Compound, Space group, Theory, ZrTiO4–HfTiO4 mixing energy (C2/m endmembers as reference) [meV per atom]
HfO8Ti2Zr, "Cm, No. 8", MACE-MPA-0+D3(BJ) (machine-learned potential), -0.178